Calculated properties

Within ωB97M-V/SMD//B3LYP-D4, the SiF2-Si + HO2⁻ reaction (aqueous Si-Si oxidation, Si(100) modeled as an edge of the H-terminated Si10 cage) (3 further explicit waters, etchant at 1 mol/L, multistep oxidation) (remark: this method missed its lab check; rough, as its top isn't a saddle) is found to have a Gibbs free energy barrier at 25 °C (largest rise from the reactants or any preceding minimum) of 25.8 kJ mol⁻¹, a log10 of the pseudo-first-order Eyring rate constant per bond in s⁻¹ at 25 °C and 1 mol/L etchant of 8.3 and a log_10 of the per-bond second-order Eyring rate constant (M⁻¹ s⁻¹) at 25 °C in the dilute limit of 8.3.

Within PBE0-D3(BJ)//ωB97X-D3(BJ), dissociative ionization of gaseous AlH(OH2) by electron impact to give AlH + H2O⁺ + 2 e⁻ (remark: not checked against measurements; a structure keeps a stray imaginary mode) is found to have a minimum energy thermochemically required for the reaction at 0 K of 12.81 eV.

the aqueous oxidation of the Si-Si bond of SiF3-SiH3 (a cluster model of silicon) by HO2⁻ (3 further explicit waters, etchant at 1 mol/L, multistep oxidation) was studied in ωB97M-V/C-PCM//B3LYP-D4 (remark: this method missed its lab check), where its Gibbs free energy barrier at 25 °C (largest rise from the reactants or any preceding minimum) equals 70.3 kJ mol⁻¹ and its log10 of the pseudo-first-order Eyring rate constant per bond in s⁻¹ at 25 °C and 1 mol/L etchant equals 0.5.

aluminum-doped tetragonal ZrO2 (space group P42/nmc) with Al on 6.25% of its cation sites and compensating vacancies on 1.56% of its O sites (clamped to the polar phase's (001) plane at -2% biaxial strain, in its own lowest orientation, one quasi-random Zr30Al2O63 cell) was studied in DFT (LDA) (remark: not checked against measurements), where its ⟨ε_∞⟩ equals 5.46.

The reaction [CHO2]* + HfCp(NMe2)3 → NMe2* + [CHO2]Hf(C5H5)(NMe2)2 (HfCp(NMe2)3 = (cyclopentadienyl)tris(dimethylamido)hafnium) at a full inhibitor layer of HCOOH (bound by HCOOH + OH* → CHO2* + H2O; 4.1 per nm²) on a-SiO2 with an OH site density of 4.1 sites/nm² (1.45 nm² cell, gas at 10 Pa) was studied in transition-state theory on optB88-vdW//r2SCAN+rVV10 (remark: not checked against measurements; one patch of a glass that a learned potential made; the slab has a lower form; with estimated vibrations), where its common logarithm of the net per-site reaction rate in s⁻¹ at 150 °C, competition from other reactions ignored equals -14.4, its common logarithm of the net per-site reaction rate in s⁻¹ at 250 °C, competition from other reactions ignored equals -12.8 and its common logarithm of the net per-site reaction rate in s⁻¹ at 350 °C, competition from other reactions ignored equals -11.7.

Within r2SCAN+rVV10, ZrO2:Sn (Pca2₁, Sn on 12.5% of cation sites) (stress-free, one quasi-random Zr28Sn4O64 cell) (remark: not checked against measurements) is found to have a cell parameter a of 5.285 Å, a lattice constant b of 5.051 Å and a lattice constant c of 5.086 Å.

An unsupported (110) film with a thickness of 0.67 nm, made of W (tungsten) (space group Im-3m, No. 229) (3 atomic layers, with 7 Cl atoms/nm² adsorbed in an ordered layer on the top face) was studied in PBEsol on rescaled r2SCAN geometries, where its N(E_F) per atom of the conductor equals 0.800 states/(eV atom).

A free-standing wire, 0.77 nm across and running along [100], of NiSi (nickel monosilicide) (space group Pnma, No. 62) (20 atoms per repeat, as Ni10Si10) was studied in DFT (r2SCAN), where its N_broken/N_bulk for bonds no longer than 2.72 Å in the ideal cut equals 30 % and its fraction of atoms with CN < CN_bulk in the ideal bulk-truncated structure equals 80 %.

the reaction Ir(MeCp)(chd)* → Ir(chd)* + (MeCp)* on Ir(111) precovered with 3.7 NH per nm² (1.61 nm² cell, chd: 1,3-cyclohexadiene) was studied in rev-vdW-DF2 (remark: this method missed its lab check on clean surfaces' barriers; the search may have missed a lower arrangement of the layer; any barrier to entering the layer is left out; DFT didn't follow the whole path), where its saddle-point energy with respect to the gaseous reactant equals 0.11 eV.

Within ωB97M-V//r2SCAN+rVV10, the reaction SnCl4(g) + H* → SnCl3* + HCl(g) (exchange with a surface group; the two bonds swap partners) at a surface Ge atom next to Si on H-covered Si(001)-2×1 (2.36 nm² cell) (remark: not checked against measurements) is found to have an E_ads before reaction (negative = bound) of -0.48 eV, an energy of reaction between isolated reactants and isolated products of -0.57 eV, a reaction energy from separated reactants to adsorbed products, before desorption of -0.84 eV and an energy required to desorb the gaseous product of 0.27 eV.

Within transition-state theory on r2SCAN+rVV10, the reaction N-[C4H8O]* + Hf(OtBu)4 → N-Hf(OtBu)3* + [C4H8O]OtBu* (Hf(OtBu)4 = tetrakis(tert-butoxo)hafnium) at a full inhibitor layer of butanal (bound by butanal → C4H8O*; 0.9 per nm²) on a-Si3N4 surface bearing 4.3 NH2 groups and 4.3 NH groups per nm² (1.16 nm² cell, gas at 10 Pa) (remark: not checked against measurements; a higher saddle may lie on the way; an unconfirmed saddle; crowded by its periodic images; its edge-sharing tetrahedra may be unusually reactive; one patch of a glass that a learned potential made; the product can fall back, so it assumes a further step that takes 1 s; the slab has a lower form; with estimated vibrations) is found to have a common logarithm of the net per-site reaction rate in s⁻¹ at 150 °C, competition from other reactions ignored of -22.4, a common logarithm of the net per-site reaction rate in s⁻¹ at 250 °C, competition from other reactions ignored of -21.0 and a common logarithm of the net per-site reaction rate in s⁻¹ at 350 °C, competition from other reactions ignored of -20.8.

the step with initial state cyclo[C(CH(CH3)2)CHCC(CH3)(O)CHCH]* and final state cyclo[C(CH(CH2)(CH3))CHCC(CH3)(O)CHCH]* + H* on Ru (10-15) was studied in r2SCAN+rVV10//rev-vdW-DF2 (remark: the same calculation in rev-vdW-DF2 missed its lab check), where its forward barrier E_a,fwd, referenced to the adsorbed reactant equals 0.36 eV.

Within scalar-relativistic r2SCAN, an isolated pair of neutral He and Cr atoms (lowest electronic state found, classical scattering by the repulsive part of the potential, by centre-of-mass energy) (remark: not checked against measurements) is found to have a cross section for momentum transfer at an energy of 100 eV of 1.23 Å², a cross section for momentum transfer at an energy of 300 eV of 0.571 Å², a cross section for momentum transfer at an energy of 1000 eV of 0.220 Å² and a cross section for momentum transfer at an energy of 3000 eV of 0.0722 Å².

Within DFT-PBEsol, tetragonal (P42/nmc) Hf0.5Zr0.5O2 with Er on 18.8% of the cation sites and compensating vacancies on 4.69% of the O sites (stress-free, one quasi-random Hf13Zr13Er6O61 cell) (remark: the same calculation in r2SCAN+rVV10 missed its lab check; the tetragonal cell is distorted, and is tetragonal only on average; nearer to cubic than to tetragonal) is found to have a tr(ε^S)/3 (static, relative) of 31.2, a smallest principal static relative permittivity, strain-clamped of 27.5, an intermediate principal value of the clamped static dielectric tensor of 28.3 and a largest principal static relative permittivity ε^S of 37.8.

loss of one H atom from adsorbed RuHCl(CO)3 to the surface, forming RuCl(CO)3* and H*, on Al-terminated RuAl(100) was studied in RPBE//rev-vdW-DF2 (remark: the barrier may be too low, as DFT didn't follow the whole path), where its forward barrier E_a,fwd, referenced to the adsorbed reactant equals 0.62 eV.

H2 adsorbed on Cu2O(100) with 5.6 bridging OH per nm² (a model of copper's native oxide), carrying the product of Mo(CO)6 → Mo(CO)5* + CO (1.43 nm² cell) was studied in optB88-vdW//r2SCAN+rVV10 (remark: not checked against measurements), where its molecular adsorption energy (negative if bound) equals -0.10 eV.